Computed values

compound & symmetry & case & functional & remark & E_f [eV] \\
\hline
Ge2PbSi & P3m1, No. 156 & neutral lead vacancy (next to 4 Ge), supercell size: 32 atoms, reference: pure elements & DFT (LDA) & - & 0.56 \\
CoNi3Si8 & Pmmm, No. 47 & neutral nickel vacancy (site 1 of 2), supercell size: 24 atoms, reference: pure elements & DFT (r2SCAN) & doubtful: it includes the strain energy of another functional's geometry & 2.80 \\
MoS5TeW2 & Cm, No. 8 & neutral sulfur vacancy (site 2 of 5), supercell size: 27 atoms, reference: pure elements & PBE+D3(BJ) & - & 3.27 \\
Al2PSb & P-4m2, No. 115 & neutral aluminum-on-antimony antisite, supercell size: 32 atoms, reference: pure elements & SevenNet-l3i5 (machine-learned potential) & - & 1.52 \\
As3Ga3In2P2 & Cm, No. 8 & neutral phosphorus-on-gallium antisite (next to 1 As and 3 P), supercell size: 30 atoms, reference: pure elements & PBE+D3 & doubtful: it includes the strain energy of another functional's geometry & 2.21 \\
Si6GeC5 & P31m & neutral Si vacancy (site 1 of 3), 36-atom cell, from the pure elements & DFT-PBE & - & 2.58 \\
Al5Ti3 & Pmmm, No. 47 & neutral aluminum vacancy (site 2 of 4), supercell of 32 atoms, under aluminum-rich conditions & DFT-PBE & doubtful: it includes the strain energy of another functional's geometry & 1.77 \\
MoS2Te2W & P3m1, No. 156 & neutral tungsten vacancy, supercell size: 24 atoms, reference: pure elements & DFT (LDA) & doubtful: it includes the strain energy of another functional's geometry & 3.40 \\
AlAsInSb & Pmm2, No. 25 & neutral antimony vacancy, supercell size: 32 atoms, reference: pure elements & DFT-PBE & - & 2.32 \\
Ge2MoSi4W2 & Imm2, No. 44 & neutral tungsten vacancy, supercell size: 27 atoms, reference: pure elements & TPSS & doubtful: it includes the strain energy of another functional's geometry & 2.99 \\
willemite-II N4Si3 & - & neutral interstitial oxygen atom, supercell of 28 atoms, under nitrogen-rich conditions & DFT (LDA) & doubtful: it includes the strain energy of another functional's geometry & 1.29 \\
corundum-type Ga2O3 & - & neutral gallium vacancy, supercell of 40 atoms, under oxygen-rich conditions & MACE-MPA-0 (machine-learned potential) & - & 4.06 \\
F8MgZn3 & Immm, No. 71 & neutral zinc vacancy (site 1 of 2), supercell size: 36 atoms, reference: pure elements & DFT-PBEsol & - & 7.95 \\
GeSi8C3 & P3m1 & neutral Si vacancy (site 3 of 8), 36-atom cell, from the pure elements & SevenNet-l3i5 (machine-learned potential) & doubtful: it relaxed to a cell whose proportions differ from the given one's by over 8% & -0.08 \\
Li2Y & Fd-3m, No. 227 & neutral lithium-on-yttrium antisite, supercell of 24 atoms, under yttrium-rich conditions & DFT (r2SCAN) & doubtful: it includes the strain energy of another functional's geometry & -0.35 \\
GeSb2Te4 & R-3m, No. 166 & neutral tellurium self-interstitial, supercell size: 28 atoms, reference: pure elements & DFT-PBEsol & - & 1.95 \\
S5Se3Sn4 & Pm, No. 6 & neutral sulfur vacancy (site 5 of 5), supercell size: 24 atoms, reference: pure elements & SevenNet-l3i5 (machine-learned potential) & doubtful: it includes the strain energy of another functional's geometry & 1.18 \\
VNiSi & F-43m & neutral V vacancy, 24-atom cell, from the pure elements & PET-OMat-S (machine-learned potential) & - & 0.58 \\
As2MgSi & R-3m, No. 166 & neutral interstitial lithium atom, supercell size: 52 atoms, reference: pure elements & vdW-DF-C09 & doubtful: it includes the strain energy of another functional's geometry & 0.10 \\
C5Si4Sn & Cm, No. 8 & neutral carbon-on-silicon antisite (site 1 of 4), supercell size: 30 atoms, reference: pure elements & PET-OMat-S (machine-learned potential) & - & 3.75 \\
HfN2Zr & P-6m2, No. 187 & neutral zirconium vacancy, supercell size: 36 atoms, reference: pure elements & DFT-PBEsol & - & 4.36 \\
Cu2Te2Tl & I4/mmm, No. 139 & neutral copper-on-thallium antisite, supercell size: 25 atoms, reference: pure elements & rSCAN & doubtful: it includes the strain energy of another functional's geometry & 1.52 \\
calcite CCaO3 & R-3c, No. 167 & neutral interstitial lithium atom, supercell size: 40 atoms, reference: pure elements & MACE-MPA-0 (machine-learned potential) & - & -0.18 \\
Al2O3 & R-3, No. 148 & neutral oxygen vacancy, supercell of 40 atoms, under oxygen-rich conditions & DFT-PBEsol & - & 6.81 \\